Calculated properties

## PdAu2Cu2Zn2(001) surface (space group C2/m, monoclinic), 12.5 Å thin film
optB88-vdW results
remark: doubtful: it includes the strain energy of another functional's geometry
specific surface energy: 1.58 J m-2

## RbNaO(100) surface (space group P4/nmm, tetragonal), 4.0 Å thin film
r²SCAN results
specific surface energy: 0.23 J m-2

## AgCuAl3(10-10) surface (space group P-3m1, trigonal), 11.0 Å thin film
HSE results
remark: doubtful: it includes the strain energy of another functional's geometry
specific surface energy: 1.16 J m-2

## ScPt2Zn(110) surface (space group P4/mmm, tetragonal), 9.3 Å thin film
PET-OMAD-S (machine-learned potential) results
specific surface energy: 1.19 J m-2

## Y6PSe3S2(010) surface (space group C2/m, monoclinic), 17.7 Å thin film
GGA-PBEsol results
specific surface energy: 1.07 J m-2

## PdAu4Ag3 (space group I4/mmm), (100) surface, 6.1 Å film
r2SCAN+SOC results
remark: doubtful: it includes the strain energy of another functional's geometry
specific surface energy: 1.18 J m-2

## Ag2CdGeSe3Te(010) surface (space group Cm, monoclinic), 12.6 Å thin film
DFT-LDA results
remark: doubtful: it includes the strain energy of another functional's geometry
specific surface energy: 0.49 J m-2

## La3Rh2CuIn3 (space group P-62m), (10-10) surface, 19.5 Å film
PET-OMAD-S (machine-learned potential) results
specific surface energy: 0.99 J m-2

## Ti2TaIr(110) surface (space group P4/mmm, tetragonal), 6.5 Å thin film
HSE results
remark: doubtful: it includes the strain energy of another functional's geometry
specific surface energy: 2.43 J m-2

## Ir3Cu2(10-11) surface (space group R-3m, rhombohedral), 9.2 Å thin film
r2SCAN+SOC results
remark: doubtful: it includes the strain energy of another functional's geometry
specific surface energy: 2.56 J m-2

## U3O8(10-10) surface (space group P-62m, hexagonal), 5.9 Å thin film
LDA+U results
remark: doubtful: it includes the strain energy of another functional's geometry
specific surface energy: 1.00 J m-2

## Y3RuAl3Sn2(10-10) surface (space group P-62m, hexagonal), 6.2 Å thin film
PET-MAD-S 1.6 (machine-learned potential) results
specific surface energy: 1.27 J m-2